{"formula": "gaseous CHF2CN⁻", "case": "doublet, much stretched, anion of: difluoroacetonitrile", "xc": "ωB97X-D3(BJ)", "remark": "the ion is at best metastable", "minimum internuclear distance r_min(C–F) [Å]": 1.356, "minimum internuclear distance r_min(C–H) [Å]": 1.076, "C–C interatomic distance [Å]": 1.392, "minimum internuclear distance r_min(C–N) [Å]": 1.168}
{"formula": "gaseous C2F5Cl⁻", "case": "doublet, much stretched, anion of: chloropentafluoroethane", "xc": "ωB97X-D3(BJ)", "minimum internuclear distance r_min(C–F) [Å]": 1.338, "C–C interatomic distance [Å]": 1.513, "minimum internuclear distance r_min(C–Cl) [Å]": 2.570}
{"formula": "gaseous CH2FCHF2⁻", "case": "doublet, in loosely held pieces, anion of: 1,1,2-trifluoroethane", "xc": "ωB97X-D3(BJ)", "remark": "the ion is at best metastable", "minimum internuclear distance r_min(C–F) [Å]": 1.394, "minimum internuclear distance r_min(C–H) [Å]": 1.083, "C–C interatomic distance [Å]": 1.471}
{"formula": "gaseous CF3CF2CHF2⁻", "case": "doublet, much stretched, anion of: 1,1,1,2,2,3,3-heptafluoropropane", "xc": "ωB97X-D3(BJ)", "remark": "the ion is at best metastable", "minimum internuclear distance r_min(C–F) [Å]": 1.346, "minimum internuclear distance r_min(C–H) [Å]": 1.087, "shortest C-C distance [Å]": 1.473}
{"formula": "gaseous CF3OCHF2⁻", "case": "doublet, in loosely held pieces, anion of: difluoromethyl trifluoromethyl ether", "xc": "ωB97X-D3(BJ)", "minimum internuclear distance r_min(C–F) [Å]": 1.343, "minimum internuclear distance r_min(C–H) [Å]": 1.102, "minimum internuclear distance r_min(C–O) [Å]": 1.230}